DFT results

r2SCAN run on Ag2S (Cmcm), (010) surface, 10.4 Å film finished: IP = 6.1 eV
PBEsol run on ZnSnSb2, (110)-oriented film, ~9 Å thick finished: IP = 4.5 eV
r²SCAN+D3(BJ) run on V2MoO8, sheet (remark: doubtful) finished: IP = 8.7 eV
HSE06@PBE run on tetragonal GeO2, (001) surface plane, 4.4 Å thick finished: IP = 8.4 eV
revPBE+D3(BJ) run on Bi2Se2Te, 2D slab finished: IP = 5.9 eV
HSE06@PBE run on WSTe (R3m), sheet, 2 layers (remark: doubtful) finished: IP = 5.9 eV
LDA run on ZrTiN2I2 (Pmm2, #25), 2D slab, 1 monolayer (remark: doubtful) finished: IP = 5.7 eV
LDA run on Hf2ZrS6 (C2/m, #12), 2D slab, 1 monolayer finished: IP = 6.5 eV